{"compound": "monoclinic PtPdFe2 intermetallic", "space_group": "C2/m", "method": "LAK", "density of states N(E) averaged over approximately EF ± 0.2 eV [states/eV per atom]": 0.697, "mean Fermi speed [10⁵ m/s]": 4.162, "spin polarization ratio near the Fermi energy [%]": -64.86, "max. atomic spin moment ms [Bohr magnetons]": 3.165}
{"compound": "monoclinic Hf2ZrTiSi4 (hafnium zirconium titanium silicide)", "space_group": "Pm", "system": "(010) biaxial strain, ε = -1.6%", "method": "TPSS", "density of states N(E) averaged over approximately EF ± 0.2 eV [states/eV per atom]": 0.238}
{"compound": "Si4Ge3C", "space_group": "P-43m", "system": "+1% uniaxial strain along [111]", "method": "PBE", "density of states N(E) averaged over approximately EF ± 0.2 eV [states/eV per atom]": 0.059, "strain energy [meV per atom]": 1.017, "applied uniaxial stress (σ > 0 for tension) [GPa]": 1.804}
{"compound": "Ti2SSe3", "system": "isolated sheet", "method": "PBE", "density of states N(E) averaged over approximately EF ± 0.2 eV [states/eV per atom]": 0.216}
{"compound": "rhombohedral Mn2NiCuSb2 (manganese nickel copper antimonide)", "space_group": "R3m", "system": "+1.6% strain applied along the [0001] axis", "method": "LDA", "density of states N(E) averaged over approximately EF ± 0.2 eV [states/eV per atom]": 0.470, "spin polarization ratio near the Fermi energy [%]": -14.86, "max. atomic spin moment ms [Bohr magnetons]": 3.667}
{"compound": "cubic CdAl intermetallic", "space_group": "Fd-3m", "method": "LDA", "remark": "doubtful", "density of states N(E) averaged over approximately EF ± 0.2 eV [states/eV per atom]": 0.343}
{"compound": "orthorhombic NiSi (nickel monosilicide)", "space_group": "Pmmn", "method": "PBE", "density of states N(E) averaged over approximately EF ± 0.2 eV [states/eV per atom]": 0.288, "mean Fermi speed [10⁵ m/s]": 5.779, "relative energy E_rel (reference: P213 structure) [meV per atom]": -48.88}
{"compound": "trigonal NiCo5Pd2 intermetallic", "space_group": "P3m1", "method": "LDA", "density of states N(E) averaged over approximately EF ± 0.2 eV [states/eV per atom]": 1.008, "spin polarization ratio near the Fermi energy [%]": -50.66, "max. atomic spin moment ms [Bohr magnetons]": 1.678}
{"compound": "orthorhombic TiVSi4 (titanium vanadium silicide)", "space_group": "Amm2", "system": "-3% strain applied along the [001] axis", "method": "PBEsol", "density of states N(E) averaged over approximately EF ± 0.2 eV [states/eV per atom]": 0.522}
{"compound": "tetragonal BaCaCu2Se4 (barium calcium copper selenide)", "space_group": "P4/mmm", "method": "PBE", "density of states N(E) averaged over approximately EF ± 0.2 eV [states/eV per atom]": 0.310}
{"compound": "tetragonal TiCoNiSi6 (titanium cobalt nickel silicide)", "space_group": "I4mm", "method": "TPSS", "remark": "doubtful: the k-mesh, or the interpolation on it, may be too coarse", "density of states N(E) averaged over approximately EF ± 0.2 eV [states/eV per atom]": 0.342}
{"compound": "SnMoSe4", "space_group": "P2/m", "method": "LDA", "density of states N(E) averaged over approximately EF ± 0.2 eV [states/eV per atom]": 0.554}
{"compound": "hexagonal Pd2Co2GeSi", "space_group": "P-6m2", "system": "using the Pd2Ir2GeSi cell parameters", "method": "LDA", "density of states N(E) averaged over approximately EF ± 0.2 eV [states/eV per atom]": 0.824, "spin polarization ratio near the Fermi energy [%]": -24.94, "max. atomic spin moment ms [Bohr magnetons]": 0.463}
{"compound": "tetragonal ThCo2Ge2 (thorium cobalt germanide)", "space_group": "P4/nmm", "system": "spins antiparallel between neighbouring (110) planes", "method": "LDA", "density of states N(E) averaged over approximately EF ± 0.2 eV [states/eV per atom]": 0.914, "energy relative to the ferromagnetically initialized state [meV per Co atom]": 0.01}
{"compound": "SiGe", "space_group": "P63/mmc", "method": "r2SCAN", "density of states N(E) averaged over approximately EF ± 0.2 eV [states/eV per atom]": 0.320, "mean Fermi speed [10⁵ m/s]": 12.42}
{"compound": "CuCrNI", "space_group": "R3m", "method": "r²SCAN+rVV10", "remark": "not the ground state", "density of states N(E) averaged over approximately EF ± 0.2 eV [states/eV per atom]": 0.457, "mean Fermi speed [10⁵ m/s]": 2.860, "spin polarization ratio near the Fermi energy [%]": 72.43, "max. atomic spin moment ms [Bohr magnetons]": 3.281}
{"compound": "RuNi3Ge2Si2", "space_group": "Pm", "method": "r2SCAN", "density of states N(E) averaged over approximately EF ± 0.2 eV [states/eV per atom]": 0.236}
{"compound": "trigonal TaNbP2 (tantalum niobium phosphide)", "space_group": "P3m1", "method": "rSCAN", "remark": "doubtful", "density of states N(E) averaged over approximately EF ± 0.2 eV [states/eV per atom]": 0.410}
{"compound": "TaNbC2", "space_group": "P3m1", "system": "on the lattice of TaNbN2", "method": "r2SCAN", "density of states N(E) averaged over approximately EF ± 0.2 eV [states/eV per atom]": 0.626, "mean Fermi speed [10⁵ m/s]": 4.314}
{"compound": "C16 Zr2Ni", "space_group": "I4/mcm", "system": "(001) biaxial strain, ε = +2%", "method": "PBE", "density of states N(E) averaged over approximately EF ± 0.2 eV [states/eV per atom]": 1.165, "strain energy [meV per atom]": 8.384, "⟨σ∥⟩ (tension positive) [GPa]": 3.375}
{"compound": "tetragonal SrCaCo2O4 (strontium calcium cobalt oxide)", "space_group": "I4/mmm", "system": "(110) biaxial strain, ε = -0.75%", "method": "PBE", "density of states N(E) averaged over approximately EF ± 0.2 eV [states/eV per atom]": 0.688, "spin polarization ratio near the Fermi energy [%]": -74.64, "max. atomic spin moment ms [Bohr magnetons]": 1.756, "strain energy [meV per atom]": 0.866, "⟨σ∥⟩ (tension positive) [GPa]": -1.319}
{"compound": "tetragonal ScBSe3", "space_group": "I-4m2", "system": "(001) biaxial strain, ε = +3%", "method": "PBEsol", "remark": "doubtful", "density of states N(E) averaged over approximately EF ± 0.2 eV [states/eV per atom]": 0.200}
{"compound": "monoclinic MgCd2Zn2Se5 (magnesium cadmium zinc selenide)", "space_group": "C2/m", "method": "optB88-vdW", "remark": "doubtful", "density of states N(E) averaged over approximately EF ± 0.2 eV [states/eV per atom]": 0.140}
{"compound": "VNCl", "space_group": "Cmmm", "method": "PBEsol+U", "density of states N(E) averaged over approximately EF ± 0.2 eV [states/eV per atom]": 0.072, "spin polarization ratio near the Fermi energy [%]": 95.80, "max. atomic spin moment ms [Bohr magnetons]": 1.517}
{"compound": "hexagonal Pt2Ge (platinum germanide)", "space_group": "P6_3/mmc", "system": "using the Ni2Ge cell parameters", "method": "PBE", "density of states N(E) averaged over approximately EF ± 0.2 eV [states/eV per atom]": 0.432}
{"compound": "WPtTe4 (tungsten platinum telluride)", "system": "isolated sheet", "method": "revPBE", "density of states N(E) averaged over approximately EF ± 0.2 eV [states/eV per atom]": 0.801}
{"compound": "Nb3SnSe2S6", "system": "isolated sheet, +6% equibiaxial in-plane strain", "method": "PBEsol", "density of states N(E) averaged over approximately EF ± 0.2 eV [states/eV per atom]": 0.390, "strain energy [meV per atom]": 56.73, "average in-plane stress (tensile positive) [N/m]": 3.923}
{"compound": "rhombohedral PbSi4CGe4", "space_group": "R3m", "system": "under an applied pressure of 3 GPa", "method": "rSCAN", "density of states N(E) averaged over approximately EF ± 0.2 eV [states/eV per atom]": 0.210}
{"compound": "cubic Sr2FeCuO6 (strontium iron copper oxide)", "space_group": "Fm-3m", "method": "LDA", "density of states N(E) averaged over approximately EF ± 0.2 eV [states/eV per atom]": 0.478, "spin polarization ratio near the Fermi energy [%]": -34.83, "max. atomic spin moment ms [Bohr magnetons]": 2.331}
{"compound": "trigonal CdSnSb2 (cadmium tin antimonide)", "space_group": "P3m1", "method": "PBEsol", "density of states N(E) averaged over approximately EF ± 0.2 eV [states/eV per atom]": 0.271}
{"compound": "V2O2Te", "space_group": "I41md", "method": "PBEsol", "density of states N(E) averaged over approximately EF ± 0.2 eV [states/eV per atom]": 0.868, "spin polarization ratio near the Fermi energy [%]": 70.62, "max. atomic spin moment ms [Bohr magnetons]": 1.353}
{"compound": "rhombohedral Pt3SSe5", "space_group": "R3", "system": "(0001) biaxial strain, ε = -3%", "method": "PBE", "remark": "doubtful", "density of states N(E) averaged over approximately EF ± 0.2 eV [states/eV per atom]": 0.158}